Calculated properties

We ran PET-MAD-S 1.6 (machine-learned potential) on La3ScC (Pm-3m) and found that its speed of sound (longitudinal, polycrystalline) is 3.462 km/s, its polycrystalline shear wave velocity is 1.913 km/s and its elastic Debye temperature θD is 205.7 K. We ran DFT-PBE on TiNiSi4 (R-3m, #166) (-1% [11-20] uniaxial strain) and found that its calculated band gap Eg is 0.00 eV. We ran PET-OMAD-S (machine-learned potential) on WNi2Al (Fm-3m, #225) (at a pressure of 4 GPa) (remark: without LO-TO splitting) and found that its highest Γ-point phonon frequency is 314 1/cm. When TiSiCSn (R3m, #160) is calculated with rev-vdW-DF2, the density of states N(E) averaged over approximately EF ± 0.2 eV is 0.641 states/eV per atom, the spin polarization P close to the Fermi level is 14.36 % and the maximum local spin moment is 0.329 μ_B. Experiment gives unstrained C (diamond, Fd-3m) an electron mass of 0.386 m_e (single crystal, conductivity, time-resolved cyclotron resonance). We ran DFT-r2SCAN on diamond (C) (biaxially strained by -0.5% in the (001) plane) and found that its me* is 0.38 mₑ. When YSc5GaN7 (Cm) is calculated with PET-OMat-S+D3(BJ) (machine-learned potential), the E_f is -1.78 eV/atom. We ran DFT-r2SCAN on ZrGeSi2O8 (C2/m, #12) and found that its unit cell dimension a is 8.771 Å, its lattice constant b is 5.807 Å, its lattice parameter c is 4.425 Å, its calculated density is 5.130 g/cc, its mean nearest-neighbour (NN) spacing is 1.824 Å and its angle β between the conventional lattice vectors a and c is 91.80 deg. When Hf8Al4CN3 (P-3m1) is calculated with PET-OMat-S (machine-learned potential), the E_f is -1.01 eV/atom. We ran DFT-PBE on Pt5CoAl6 (Cmmm, #65) and found that its E_f is -0.86 eV/atom. We ran DFT-PBEsol on CGeSi4 (Imm2, #44) (-3% [100] uniaxial strain) and found that its d_max from Ge to its first coordination shell is 2.328 Å and its strain averaged over the two transverse directions is 0.846 %. We ran PET-OMat-S (machine-learned potential) on Al3GaP4 (P-43m) (+0.8% biaxial strain in the (111) plane) and found that its E_strained − E_unstrained is 1.524 meV atom⁻¹ and its average in-plane normal stress (+ tensile, − compressive) is 1.434 GPa. When a sheet of Ge2CO2 (-1.5% biaxial strain in its plane) is calculated with DFT-PBEsol, the calculated minimum direct band gap is 1.767 eV.